First-principles data

Q: What does WC give for Na2ClF (P4/mmm) (remark: doubtful: it includes the strain energy of another functional's geometry)?
A: The energy of mixing from NaCl and NaF in the Fm-3m structure is 125.4 meV/atom.

Task: estimate the PET-OMat-S (machine-learned potential) result for Na4Cl3F (Pm-3m, no. 221) (remark: doubtful: the cell and its end members may not have kept one structure).
Answer: energy of mixing from NaCl and NaF in the Fm-3m structure 76.24 meV/atom